{"compound": "wurtzite AlN", "space_group": "P63mc", "system": "(11-20) surface, ending in AlN over AlN", "method": "DFT-r2SCAN", "filled surface-state position with respect to the VB maximum [eV]": 0.12, "E_CBM − E_SS (lowest unoccupied surface state) [eV]": 0.99, "mean of the two principal surface stresses (tension positive) [N/m]": -0.9}
{"compound": "hafnium zirconate (HfZrO4)", "space_group": "P-1", "system": "(1-11) face, outermost layer O, subsurface O and O", "method": "DFT-r2SCAN", "filled surface-state position with respect to the VB maximum [eV]": 0.29, "mean of the two principal surface stresses (tension positive) [N/m]": 3.2}
{"compound": "Al4CdO7(111) surface", "space_group": "C2/c", "system": "outermost layer O, subsurface Cd, Al and O", "method": "DFT-r2SCAN", "filled surface-state position with respect to the VB maximum [eV]": 0.77, "E_CBM − E_SS (lowest unoccupied surface state) [eV]": 0.11, "mean of the two principal surface stresses (tension positive) [N/m]": 0.6}
{"compound": "Sc2GeO5(110) surface", "space_group": "C2/c", "system": "outermost layer O, subsurface Ge", "method": "DFT-r2SCAN", "filled surface-state position with respect to the VB maximum [eV]": 0.59, "mean of the two principal surface stresses (tension positive) [N/m]": 1.9}
{"compound": "Bi6SeO12(21-34) surface", "space_group": "R-3", "system": "outermost layer 2 O, subsurface 3 O", "method": "DFT-r2SCAN", "filled surface-state position with respect to the VB maximum [eV]": 0.27, "E_CBM − E_SS (lowest unoccupied surface state) [eV]": 0.16, "mean of the two principal surface stresses (tension positive) [N/m]": -0.4}
{"compound": "Fe4BaO7(10-10) surface", "space_group": "P63/m", "system": "outermost layer BaFe2O4, subsurface Fe4O6", "method": "r2SCAN+U", "filled surface-state position with respect to the VB maximum [eV]": 0.14, "E_CBM − E_SS (lowest unoccupied surface state) [eV]": 0.12, "mean of the two principal surface stresses (tension positive) [N/m]": 0.3}
{"compound": "MgGa2GeN4", "space_group": "I-42m", "system": "(001) surface, ending in half a plane of Ga over 2 N", "method": "DFT-r2SCAN", "filled surface-state position with respect to the VB maximum [eV]": 0.15, "E_CBM − E_SS (lowest unoccupied surface state) [eV]": 0.59, "mean of the two principal surface stresses (tension positive) [N/m]": -1.8}
{"compound": "Ca2RhNbO6", "space_group": "P21/c", "system": "(010) surface, ending in half a plane of O over half a plane of O, Ca, O, RhNb, O, Ca, 2 O, 2 O and Ca", "method": "DFT-r2SCAN", "filled surface-state position with respect to the VB maximum [eV]": 0.33, "E_CBM − E_SS (lowest unoccupied surface state) [eV]": 0.59, "mean of the two principal surface stresses (tension positive) [N/m]": -1.0}